First-principles data

Compound  System  Method  Remark  E_f per adsorbate at 15.3 nm⁻² (average, referenced to BH3(g) and H2(g)) [eV]
atomic B adlayer on Ni(111)  0.85 nm² cell  optB88-vdW//rev-vdW-DF2  not checked against measurements; the surface itself rearranges; may be far too high, as forms that rebuild the surface were set aside; the thin slab's top layer has slid  -1.06